Calculated properties

Within G0W0@r2SCAN (with r2SCAN's spin-orbit coupling added), Ag2MgGeS4 (space group I-4, no. 82) is found to have a calculated Eg,dir − Eg (G0W0+SOC) of 0.00 eV.
Within G0W0@r2SCAN (with r2SCAN's spin-orbit coupling added), the potassium bismuth telluride K3BiTe3 (space group P213, no. 198) is found to have a calculated Eg,dir − Eg (G0W0+SOC) of 0.08 eV.